DFT results

According to r²SCAN, K3AgH4 [Imm2] has a ΔHf of -0.15 eV/atom. According to r²SCAN, RuNa2H6 [Cmcm] has a ΔHf of -0.21 eV/atom. At the r²SCAN level, Ca(HF2)F [Cmce] shows a ΔHf of -3.21 eV/atom. According to r2SCAN+U, FeK4O4 [P-1] has a ΔHf of -1.57 eV/atom. According to r²SCAN, AlLi5S4 [Pmmn] has a ΔHf of -1.50 eV/atom. At the r2SCAN+rVV10 level, ZnCeRbTe3 [Cmcm] shows a ΔHf of -1.28 eV/atom. According to r²SCAN, Ba7AlB6O18 [R-3] has a ΔHf of -2.97 eV/atom. At the r²SCAN level, Pd12La4As [Im-3m] shows a ΔHf of -0.85 eV/atom. According to r²SCAN, PtNi2 [Pnma] has a ΔHf of -0.08 eV/atom. At the r2SCAN+U+rVV10 level, TlIn2TiBr6 [P-1] shows a ΔHf of -1.03 eV/atom. At the r2SCAN+rVV10 level, Ta2MnSe5 [Cmcm] shows a ΔHf of -0.82 eV/atom. At the r²SCAN level, Tl2CuAsCl6 [Fm-3m] shows a ΔHf of -0.91 eV/atom. At the r²SCAN level, RhNiSrSi2 [I-4m2] shows a ΔHf of -0.73 eV/atom. According to r²SCAN, Nb2GaC [R-3m] has a ΔHf of -0.52 eV/atom. According to r²SCAN, LaCuAl6 [P4/mmm] has a ΔHf of -0.32 eV/atom. At the r2SCAN+U+rVV10 level, FeCu2Br6 [C2/c] shows a ΔHf of -0.47 eV/atom.